Formula  Symmetry  Method  Position of the lowest unoccupied 4f level (r2SCAN+U) [eV]  Position of the highest occupied 4f level (r2SCAN+U) [eV]
Eu(OH)Br  R3m, rhombohedral  r2SCAN+U, with Eu²⁺ and U = 5 eV  12.6  2.2
RbLaEuF6  P-62c, hexagonal  r2SCAN+U, with Eu²⁺ and U = 5 eV  14.7  3.8
EuSeO4  I41/a  r2SCAN+U, with Eu²⁺ and U = 5 eV  13.6  2.8
EuSn(BO3)2  R-3  r2SCAN+U, with Eu²⁺ and U = 5 eV  13.4  2.7
EuMgSiO4  I-4, tetragonal  r2SCAN+U, with Eu²⁺ and U = 5 eV  12.7  2.2
Eu2BrClF2  Pmma, orthorhombic  r2SCAN+U, with Eu²⁺ and U = 5 eV  12.8  2.1
CaEuBe2O4  I-4, tetragonal  r2SCAN+U, with Eu²⁺ and U = 5 eV  12.1  1.6
Eu2(OH)F3  Pmn21, orthorhombic  r2SCAN+U, with Eu²⁺ and U = 5 eV  13.9  3.2
EuAlHO2  P4/mmm  r2SCAN+U, with Eu²⁺ and U = 5 eV  11.7  1.5
Eu2HClF2  P-3m1, trigonal  r2SCAN+U, with Eu²⁺ and U = 5 eV  11.6  1.0
EuS3  P-421m  r2SCAN+U, with Eu²⁺ and U = 5 eV  9.6  -0.7
EuZn2P2  P-3m1, trigonal  r2SCAN+U, with Eu²⁺ and U = 5 eV  8.8  -1.3
EuH2B2O5  Cm, monoclinic  r2SCAN+U, with Eu²⁺ and U = 5 eV  12.5  1.9
Eu3HF5  Imm2, orthorhombic  r2SCAN+U, with Eu²⁺ and U = 5 eV  12.9  2.2
EuBe3Al2O7  R3m  r2SCAN+U, with Eu²⁺ and U = 5 eV  12.8  2.2
Eu2PI  R-3m, rhombohedral  r2SCAN+U, with Eu²⁺ and U = 5 eV  9.6  -0.8